Calculated properties

InBi [P63/mmc], (10-10) surface plane, d_slab = 14.4 Å
functional: PBE+D3(BJ)
density of states within about 0.2 eV of the Fermi level: 0.551 states/eV per atom

beta-GaSe, two-dimensional structure, 1 ML
functional: MACE-MPA-0+D3(BJ) (machine-learned potential)
cleavage energy: 0.33 J/m2

marcasite-type RuSb2, Ag substitutional on Ru, 1-in-8 replacement
functional: r2SCAN meta-GGA
remark: doubtful: it includes the strain energy of another functional's geometry
substitution energy: 1.66 eV

MgCd2S2Se [P3m1], P substituting for S (site 4 of 4), 6.25% P
functional: DFT (PBE)
remark: doubtful: the moment doesn't fit the electron count, so bands are partly filled on this k-mesh
computed widest gap near the Fermi level: 0.969 eV
computed gap between filled and empty levels: 0.000 eV

AlBN2 [Pmc21], (010) surface plane, d_slab = 5.0 Å
functional: HSE06 hybrid DFT
computed smallest direct gap: 4.087 eV

CoPt [Pmma]
functional: DFT (PBEsol)
density of states within about 0.2 eV of the Fermi level: 1.018 states/eV per atom
mean Fermi velocity: 3.184 10⁵ m/s
spin polarisation near the Fermi level: -59.80 %
largest spin moment on one atom: 1.906 μB
shear modulus (Hill average): 90.44 GPa
Young's modulus (Hill average): 241.6 GPa
expt.: CoPt (CuAuI type, P4/mmm): ordered moment = 1.6 μB (for Co, atomically ordered); CoPt (phase not stated): Young's modulus = 196.13 GPa (tempered after quenching, partly ordered)

PtCuAl4 [I422], Ag substitutional on Pt, 1-in-4 replacement
functional: RPBE
density of states within about 0.4 eV of the Fermi level: 0.359 states/eV per atom

Ti2Ni2Cu2Al9 [P3m1]
functional: DFT (PBEsol)
lattice constant a: 4.100 Å
lattice constant c: 15.75 Å